First-principles data

LAK on r2SCAN geometries gives an H atom (neighbours Ga at 1.70 Å (which has 3 O), Ga at 1.78 Å (3 O); nearest O at 2.74 and 2.77 Å) at an O vacancy holding one H (charge +1; as H on metal; the missing O was bonded to 2 Ga and 2 Zn; nearest metals Ga at 1.8 Å, Ga at 1.9 Å, Zn at 2.6 Å, Zn at 3.3 Å and Zn at 3.6 Å) in low-density a-InGaZnO4 (ρ = 5.24 g/cm³) (remark: such values missed their lab check, which had only other elements; a learned potential made the glass) a quadrupole coupling C_Q of ²H of 0.077 MHz and a field-gradient asymmetry η of 0.15.